We ran WC on CoNi$_{4}$Ag$_{3}$ [P4mm, no. 99] and found that its density of states within about 0.2 eV of the Fermi level is 1.050 states/eV per atom, its spin polarisation near the Fermi level is -67.01 % and its largest spin moment on one atom is 1.797 μB.

We ran PBEsol on Tl$_{2}$LiCrH$_{6}$ [P$\bar{3}$m1, no. 164] and found that its elastic constant C44 is 1.21 GPa, its largest spin moment on one atom is 2.728 μB and its Poisson's ratio (Hill average) is 0.379.

We ran PBEsol on Co$_{10}$NiPtAl$_{4}$ [Imm2, no. 44] (uniaxial strain ε = -4.5% along [100]) and found that its theoretical band gap is 0.00 eV.

We ran HSE06 on ZrCrAs [Pnma, no. 62] and found that its density of states within about 0.4 eV of the Fermi level is 0.268 states/eV per atom and its largest spin moment on one atom is 3.498 μB.

We ran HSE06 on Sr2SnH8 [C2/m] (+2% biaxial strain in the (001) plane) and found that its theoretical band gap is 3.05 eV.

We ran PBEsol on FeCo4Pt6Cu [Pmm2] and found that its volume is 13.1 Å³ per atom.

We ran BEEF-vdW on Mo$_{2}$In$_{2}$C [P6$_{3}$/mmc, no. 194] (biaxial ε$_{∥}$ = +2%, (0001) plane) and found that its density of states within about 0.2 eV of the Fermi level is 0.623 states/eV per atom, its energy relative to the unstrained cell is 10.51 meV/atom and its mean in-plane stress, positive in tension is 4.492 GPa.

When NiSe$_{2}$ [R$\bar{3}$m, no. 166] (at the lattice parameters of NiS$_{2}$) is calculated with LDA, the density of states within about 0.2 eV of the Fermi level is 0.493 states/eV per atom and the mean Fermi velocity is 5.426 10⁵ m/s.

When LaIr$_{2}$AsSi [I4mm, no. 107] is calculated with PET-OMat-S (machine-learned potential), the volume is 18.3 Å³ per atom.

When Sr2PtCoSi2 [P-4m2] (+1.6% biaxial strain in the (001) plane, other dimensions held) is calculated with r2SCAN (remark: doubtful), the energy relative to the unstrained cell is 5.050 meV/atom.

When Ti$_{2}$MoRh [Pm$\bar{3}$m, no. 221] is calculated with vdW-DF-cx, the density of states within about 0.4 eV of the Fermi level is 0.768 states/eV per atom.

When Ga$_{5}$N$_{3}$O$_{3}$ [Pmm2, no. 25] is calculated with PBEsol, the energy of formation is -1.16 eV per atom.

We ran OFR2 on Fe$_{5}$GaSn$_{2}$ [P4/mmm, no. 123] (remark: doubtful: it includes the strain energy of another functional's geometry) and found that its energy of formation is 0.17 eV per atom.

When Mn5Ga2Sn [I-4m2] is calculated with PBEsol (remark: not the ground state), the volume is 13.2 Å³ per atom.

When BaRhPb$_{3}$ [I4mm, no. 107] is calculated with LDA, the density of states within about 0.2 eV of the Fermi level is 0.457 states/eV per atom.

When C$_{6}$H$_{18}$Cl$_{4}$P$_{2}$Si [P2$_{1}$/c, no. 14] (at 1 GPa) is calculated with TASK (remark: doubtful), the mean electron mass is 2.35 electron masses.

When Fe$_{5}$Si [P$\bar{3}$m1, no. 164] (biaxial ε$_{∥}$ = -0.5%, (0001) plane) is calculated with WC, the net moment is 1.57 μB per atom.

We ran r2SCANh on C$_{5}$H$_{13}$O$_{3}$P [P2$_{1}$/c, no. 14] and found that its theoretical band gap is 6.38 eV.

We ran HSE06 on BaSeP2O8 [C2/m] (-4.5% biaxial strain in the (001) plane) and found that its theoretical smallest direct gap is 4.097 eV, its energy relative to the unstrained cell is 30.68 meV/atom and its mean in-plane stress, positive in tension is -7.794 GPa.

We ran HSE06 on CsCdCoH$_{6}$ [P312, no. 149] (at 3 GPa) and found that its theoretical band gap is 3.43 eV.

We ran PBEsol on WTa [Cmm2, no. 35] and found that its theoretical band gap is 0.00 eV.

When LaPd2Al2 [P4/nmm] (+1.5% biaxial strain in the (001) plane) is calculated with PET-OMAD-S (machine-learned potential), the lowest optical phonon at the zone centre (negative if imaginary) is 52.35 cm⁻¹.

When CsRbCu$_{2}$F$_{6}$ [I422, no. 97] (at 2 GPa) is calculated with r2SCAN, the volume is 14.5 Å³ per atom.

We ran PET-MAD-S 1.6+D3(BJ) (machine-learned potential) on C$_{6}$H$_{4}$F$_{4}$Br$_{2}$P$_{2}$ [P$\bar{1}$, no. 2] and found that its volume is 15.8 Å³ per atom.